Crystal, Symmetry, Functional, Shear modulus [GPa], Young's modulus [GPa], expt.
BiHgO3, R3, r²SCAN+rVV10, 21, 59, -
Mg2MnNb2O8, C2/c, r²SCAN, 64, 167, -
Ba7PbCu24O32, Fmmm, r²SCAN+U, 41, 106, -
Al8GeO14, Pmc21, r²SCAN, 74, 188, -
La4Ga2O, I4/mmm, r²SCAN, 25, 66, -
Y3Pt2In3, P-62m, r²SCAN, 39, 101, -
ordered In0.5Al0.5Sb, I-42d, r²SCAN, 27, 69, -
Lu17Al6MoO36, P1, r²SCAN, 79, 207, -
C4H4I2, P-1, r²SCAN+rVV10, 5, 13, -
AgIn3As2Se2, P-4m2, r²SCAN+rVV10, 19, 50, -
NiZn3, I4/mmm, r²SCAN, 37, 101, -
Ca12Fe8Zr7SnSi4O48, P-1, r²SCAN+U, 65, 166, -
TlTmS2, R-3m, r²SCAN+rVV10, 32, 81, -
Sr2SnO4, P42/ncm, r²SCAN, 57, 148, -
ScZr2Si2, P4/mbm, r²SCAN, 90, 218, -
Sm2O2Te, I4/mmm, r²SCAN, 41, 105, -
L10 CuAu, P4/mmm, r²SCAN+rVV10, 29, 83, "CuAu (fcc, Fm-3m): Young's modulus 102.97 GPa (polycrystal)"
ZrMoSi, Pnma, LDA, 108, 274, -
Co3In2O8, C2/m, GGA-PBEsol, 69, 185, -
ScTi9N9, P-1, GGA-PBEsol, 173, 425, -
HfZrC, C2/m, r²SCAN, 62, 162, -
Th5AsS4, Immm, r²SCAN, 42, 112, -
Sc5In2Bi2, Cmce, r²SCAN, 34, 87, -
FeCrTeO6, P42nm, r²SCAN+rVV10, 104, 269, -